First-principles data

Formula	Case	Theory	ΔE_mix vs. isostructural 2D GeSe and 2D GeTe [meV per atom]
Ge4Te3Se	sheet	LDA	9.719